{"compound": "SnNiLuLi", "space_group": "F4̄3m, #216", "method": "LDA", "remark": "without LO-TO splitting", "highest Γ-point phonon frequency [cm^-1]": 392}